Simulation summary

## Ti2Rh2BiSb (Pm)
r2SCAN results
B_0: 145 GPa

## Co2GaAl (P4/mmm)
r2SCAN results
B_0: 176 GPa